According to r2SCAN on HSE06 geometries, the carbon–vacancy pair (V_{Si}–C_{Si}) in diamond cubic Si (Fd-3m) (charge -1, spin 1/2, about Cs symmetry, nucleus: Si with 3 Si at 2.37 to 2.49 Å, 3.66 Å from the atom with the most spin, mean of 2 alike) (remark: the isotropic part lacks core polarization) has an isotropic hyperfine interaction with the ²⁹Si nucleus of -36.5 MHz and an anisotropic ²⁹Si hyperfine constant b (A∥ = a + 2b) of -1.99 MHz.